Simulation summary

We ran rev-vdW-DF2 on the band of the symmetric Ti-O stretch of O bonded to three Ru and Ti (mixed with the Ru-O stretch of O bonded to three Ru and Ti; one mode per cell) at the reacting site after the step Ti(NMe2)4 → Ti(NMe2)3* + NMe2* on Ru(0001)-(2×2)-O (hcp hollow, 1/4 ML) (slab model with a cell area of 1.0 nm²) (remark: the product may have lower forms) and found that its mean length of the stretching bonds is 1.996 Å.